[r2SCAN with semicore states] InGaZnO₄ (amorphous, low density, 5.53 g/cm³), O atom (bonded to 1 In, 1 Ga and 1 Zn at 1.80 to 2.17 Å), sample 1, generated by quenching, no defect introduced (remark: such values missed their lab check; a learned potential made the glass): C_Q(¹⁷O) = 5.53 MHz